Calculated properties

At the HSE level, Mg4MnNi7 (C2221) (middle pair) (remark: doubtful) shows a spin polarisation near the Fermi level of -11.14 % and a net spin moment of the cell of 15.03 μB. At the r²SCAN level, the point defect Ru_Nb in NbCo2 (Fd-3m, cubic) (1 in 8) shows a spin polarisation near the Fermi level of -14.04 % and a largest spin moment on one atom of 1.834 μB. According to r²SCAN, the (110) surface plane of MnNi2Ga3 (P4/mmm, tetragonal) (7.7 Å film) has a spin polarisation near the Fermi level of -7.44 % and a largest spin moment on one atom of 3.962 μB. According to GGA-PBEsol, the (110) surface of HfFePtAl (F-43m) (4.4 Å film) (remark: doubtful) has a spin polarisation near the Fermi level of -36.23 %. According to AM05, the (110) surface plane of TiNb2Mn3 (P4/mmm, tetragonal) (4.2 Å film) (remark: doubtful) has a spin polarisation near the Fermi level of -27.58 %. At the HISS level, the (110) surface of FeCoNi4 (Pmm2) (4.0 Å film) (remark: doubtful) shows a spin polarisation near the Fermi level of 11.03 %. According to GGA-PBEsol, MnCo2Si (P4/mmm, tetragonal) (remark: doubtful: the average over energy may be far from the value at the Fermi level itself, and can even change the other way) has a spin polarisation near the Fermi level of 51.78 %. According to r2SCAN+D3(BJ), Zr2VSe6 (R-3, rhombohedral) has a spin polarisation near the Fermi level of 71.67 % and a largest spin moment on one atom of 1.469 μB. According to HSE, a (110) film of MnFe2Ge (about 8 Å thick, with Ru for the outermost Fe) (remark: doubtful) has a spin polarisation near the Fermi level of 32.07 %. According to r2SCAN+rVV10, FeCo4Ga3 (P4/mmm, tetragonal) (remark: doubtful) has a spin polarisation near the Fermi level of 18.27 %. At the r²SCAN level, NdTe2 (P4/nmm, tetragonal) shows a spin polarisation near the Fermi level of 72.86 % and a largest spin moment on one atom of 2.909 μB. At the HSE level, the (110) surface of Y3Co2Ni (P4/mmm) (4.7 Å film) shows a spin polarisation near the Fermi level of 4.30 % and a largest spin moment on one atom of 1.806 μB.